Calculated properties

- Cu₂AgAu₇AlO₂ (R3m, #160): r²SCAN+rVV10 current spin polarization (I_maj − I_min)/(I_maj + I_min) 0.0 %, RMS Fermi velocity v_F,rms 10.60 10⁵ m/s, smallest unscreened plasma frequency for any polarisation direction 0.70 eV, resistivity scaling figure of merit ρ_0 × λ 13.2 10⁻¹⁶ Ω m², resistivity × electron MFP, best axis 8.9 10⁻¹⁶ Ω m², resistivity × electron MFP, worst axis 809.1 10⁻¹⁶ Ω m²
- BaRh₂Ga₂ (I4/mmm, #139): r²SCAN+rVV10 current spin polarization (I_maj − I_min)/(I_maj + I_min) 0.0 %, RMS Fermi velocity v_F,rms 4.56 10⁵ m/s, smallest unscreened plasma frequency for any polarisation direction 2.68 eV, resistivity scaling figure of merit ρ_0 × λ 32.9 10⁻¹⁶ Ω m², resistivity × electron MFP, best axis 28.2 10⁻¹⁶ Ω m², resistivity × electron MFP, worst axis 35.8 10⁻¹⁶ Ω m²